DFT results

Compound & Space group & Functional & Near-Fermi-level density of states (DOS, window half-width ≈ 0.2 eV) [states/eV per atom] & Spin polarization near the Fermi level [%] & Highest spin magnetic moment among all atomic sites [Bohr magnetons] & E_MCA (positive: easy axis, negative: easy plane) [meV per atom] & Magnetocrystalline anisotropy energy density (positive for an easy axis) [MJ/m³] & Orbital part of the moment on the most strongly magnetic element [Bohr magnetons] \\
\hline
iron nickel aluminum carbide Fe2NiAlC & P4/mmm, No. 123 & GGA-PBEsol & 0.808 & -39.86 & 0.899 & -0.038 & -0.590 & 0.008 \\